DFT results

Pr7Pt3 in P63mc, hexagonal by anisotropic Eliashberg theory in r2SCAN → anisotropic Eliashberg Tc (r2SCAN) 1.5 K
RhPd3Bi8 in P2/m, monoclinic by anisotropic Eliashberg theory in r2SCAN → anisotropic Eliashberg Tc (r2SCAN) 0.3 K
ScZr2N3 in Immm by anisotropic Eliashberg theory in r2SCAN → anisotropic Eliashberg Tc (r2SCAN) 3.9 K
Sc8As4S3 in C2/m, monoclinic by anisotropic Eliashberg theory in r2SCAN → anisotropic Eliashberg Tc (r2SCAN) 0.0 K
TiAlGe in Cmcm by anisotropic Eliashberg theory in r2SCAN → anisotropic Eliashberg Tc (r2SCAN) 0.0 K
Hf3ZrO in Cm, monoclinic by anisotropic Eliashberg theory in r2SCAN → anisotropic Eliashberg Tc (r2SCAN) 0.7 K
LiAu3Cd in C2/c, monoclinic by anisotropic Eliashberg theory in r2SCAN → anisotropic Eliashberg Tc (r2SCAN) 0.0 K
V6C2N in P-31m, trigonal by anisotropic Eliashberg theory in r2SCAN → anisotropic Eliashberg Tc (r2SCAN) 0.5 K
ordered Hf0.5Zr0.5CuGa in P-6m2, hexagonal by anisotropic Eliashberg theory in r2SCAN → anisotropic Eliashberg Tc (r2SCAN) 0.0 K
Hf4PdAg in P4/mmm, tetragonal by anisotropic Eliashberg theory in r2SCAN → anisotropic Eliashberg Tc (r2SCAN) 2.2 K
V3N2 in R-3c, rhombohedral by anisotropic Eliashberg theory in r2SCAN → anisotropic Eliashberg Tc (r2SCAN) 10.2 K
HgSb2 in P-3m1, trigonal by anisotropic Eliashberg theory in r2SCAN → anisotropic Eliashberg Tc (r2SCAN) 2.4 K
SmThN2 in R-3m, rhombohedral by anisotropic Eliashberg theory in r2SCAN → anisotropic Eliashberg Tc (r2SCAN) 1.0 K
Hf4Zr3N8 in C2/m, monoclinic by anisotropic Eliashberg theory in r2SCAN → anisotropic Eliashberg Tc (r2SCAN) 3.7 K